First-principles data

r²SCAN run on orthorhombic ordered CrSn1.5Ge0.5 (space group Amm2) finished: Ge–neighbour distance averaged over the 14 closest atoms = 3.030 Å